formula & system & method & remark & Arrhenius parameter E_a of molecular desorption at 400 °C [eV] & log10 of the rate coefficient for molecular desorption in s⁻¹ at 250 °C & log10 of the rate coefficient for molecular desorption in s⁻¹ at 400 °C & log10 of the rate coefficient for molecular desorption in s⁻¹ at 550 °C \\
\hline
clean W(110) & WOCl4 adsorbed on a full inhibitor layer of (dimethylamino)trimethylsilane (bound by SiMe3(NMe2) → SiC5H14N* + ½ H2; 2.0 per nm²), less one molecule per cell,, 1.48 nm² periodic slab model & transition-state theory on optB88-vdW//r²SCAN+rVV10 & not checked against measurements; with estimated vibrations & 4.05 & -21.4 & -12.6 & -7.1 \\